Calculated properties

tetragonal NaAlTe2 [No. 140] by the RPA on formation and cohesion (on r²SCAN's orbitals) => atomisation energy per atom within the random phase approximation (RPA) 3.05 eV per atom, formation energy E_f at the RPA level -0.89 eV per atom